DFT results

We ran rSCAN on tetragonal CuRh (No. 123) (remark: doubtful: it includes the strain energy of another functional's geometry) and found that its energy of mixing from Rh and Cu in the Fm-3m structure is 143.9 meV/atom.